DFT results

KGdHfO4 in P-42_1m, tetragonal by r2SCAN -> ΔH_f -3.3 eV per atom
AgBi2O2(PO4) in Pna21 by r2SCAN+rVV10 -> bulk modulus 86 GPa
KNaBa2B12Se2 in I-4m2, tetragonal by r2SCAN -> net spin moment 0.0 μB per atom
TlZr4Te5 in P-6m2 by r2SCAN -> shear elastic modulus 38 GPa, Young modulus 95 GPa
HgZn3Te4 in Pm, monoclinic by r2SCAN+rVV10 -> D_calc 6.35 g/cc, decomposition energy ΔE_d (compound minus competing phases) 16 meV per atom, cohesion energy 2.40 eV per atom
Ba7Si21N32 in Pm, monoclinic by r2SCAN -> cell volume per atom 13 A^3/atom
Cd(SH)Br(11-23) slab in P6_3mc, hexagonal by r2SCAN+rVV10 -> specific surface energy 0.3 J/m2
LiZr2Bi3 in P-4m2, tetragonal by r2SCAN+rVV10 (remark: the magnetic order is undecided) -> net spin moment 0.1 μB per atom
Ti3Co4Be7Si in Immm, orthorhombic by r2SCAN -> shear elastic modulus 110 GPa, Young modulus 272 GPa
RbBaHfTaO6 in Cmcm, orthorhombic by r2SCAN -> shear elastic modulus 57 GPa, Young modulus 148 GPa
Li12Mg3Hf2Zr7N18(11-1) slab in C2/m, monoclinic by r2SCAN -> specific surface energy 2.0 J/m2
HgZn2(SH)S2Cl(001) slab in P2_1/m, monoclinic by HSE06, as a correction to r2SCAN+rVV10 (remark: about 1.1 eV less on a face of like energy) -> HSE06 E_vac − E_VBM at the most stable surface 7.37 eV, E_vac − E_C (HSE06) 4.74 eV
MnTa3S6 in P6322 by r2SCAN -> largest local moment 4.15 μB, volume magnetization μ_0M 0.28 T, magnitude of the spin polarisation of the Fermi-level density of states 42 %, energy of the lowest non-ferromagnetic order relative to the ferromagnetic state 18 meV per magnetic atom
La2RhZn in P2_1/m, monoclinic by r2SCAN -> ΔH_f -0.6 eV per atom
V4WMo3O22 in Cc, interstitial Cu by r2SCAN -> ΔV on adding one Cu atom 18.4 Å3, change in total magnetic moment of the cell on adding one Cu atom 1.09 μB
Al2SiO2N2 in P4122, (100) surface by r2SCAN -> specific surface energy 1.7 J/m2